Compound; Space group; System; Functional; Theoretical band gap [eV]
GaIn3AlN5; R3m; uniaxial [11-20] strain of -2.25%, laterally clamped; HISS; 1.83
Mg2ZnO3; I4/mmm; (100) in-plane biaxial strain of +1%; HSE06@PBE; 4.18